According to vdW-DF-cx, VMo₃Te₅S₃ (space group Pm, no. 6) (remark: doubtful: it includes the strain energy of another functional's geometry) has a ΔHf of -0.49 eV/atom.

According to PBEsol, the (110) surface plane of Pb₄SnSe₅ (space group I4/mmm, no. 139) (6.1 Å thick) has a mean distance to the closest neighbouring atom of 2.797 angstrom, a slab thickness between the outermost nuclei of 2.914 angstrom and a closest atom–atom distance of 2.717 angstrom.

At the rev-vdW-DF2 level, Se(C) (site 3 of 3) in Hf₂CN (space group C2, no. 5) (sublattice concentration 1/9) (remark: doubtful: it includes the strain energy of another functional's geometry) shows an energy of substitution of 3.15 eV.

At the PBEsol level, the (112̄0) surface plane of TaWN₂ (space group P3m1, no. 156) (7.6 Å thick) shows a work function of 3.73 eV.

At the HSE06 level, the (11-20) surface of InGaAlSb3 (space group P3m1) (8.9 Å film) shows a CBM depth below vacuum of 3.78 eV.

According to PBEsol, Ga₃Sc₂AlN₆ (space group P31m, no. 157) has a unit cell dimension a of 5.708 angstrom, a unit-cell parameter c of 5.145 angstrom, a density of 4.690 g/cm3, a mean distance to the closest neighbouring atom of 1.943 angstrom and a closest atom–atom distance of 1.868 angstrom.

According to r2SCAN, WO₃ (space group Cmcm, no. 63) has a unit cell dimension a of 5.468 angstrom, a cell length b of 5.506 angstrom and a unit-cell parameter c of 7.430 angstrom.

At the r2SCAN level, the (112̄0) surface plane of AuNiPdSn (space group P3m1, no. 156) (4.0 Å thick) shows a work function of 4.63 eV.

At the PBE0@PBE level, the (100) surface of CdZnTe2 (space group Pmn21) (9.0 Å film) shows a computed minimum vertical band gap of 3.225 eV.

According to PBE+D3(BJ), Sr₂Ag₂AsPb (space group P6̄m2, no. 187) has a mean atomic volume of 27.5 Å³/atom.

According to r2SCAN+D3(BJ), Te(Si)⁰ in HfSiTe (space group P4/nmm, no. 129) (calculated in a cell of 24 atoms) has an average outward breathing displacement of the defect's nearest neighbours of 0.102 angstrom and a maximum displacement of a host atom from its unrelaxed position of 0.142 angstrom.

At the r2SCAN level, K₂O₆BrCl (space group R3m, no. 160) shows an ε∞ (isotropic average) of 2.532, an orientationally averaged refractive index in the long-wavelength limit of 1.591 and an optical anisotropy Δn (ne − no) of -0.128.

According to PBEsol, Ru(Al)⁰ in ordered RuGa₀.₅Al₀.₅ (space group P4/mmm, no. 123) (calculated in a cell of 32 atoms) has a N(E) within ~0.4 eV of EF of 0.828 states/eV per atom.

According to PET-OMAD-S+D3(BJ) (machine-learned potential), a 2D sheet of SbAsI₆ (space group R3, no. 146) (1 layer thick) has a cleavage energy of 0.37 J m-2.

According to PBEsol+D3, the (111) surface plane of diamond (C) (d_slab = 6.2 Å, hydrogen termination) has an ionization energy of 3.72 eV.

According to PET-OMat-S (machine-learned potential), V(B)⁰ in BN (space group Fmm2, no. 42) (24-atom simulation cell, B-rich chemical potentials) (remark: doubtful: it includes the strain energy of another functional's geometry) has a formation energy of 9.90 eV.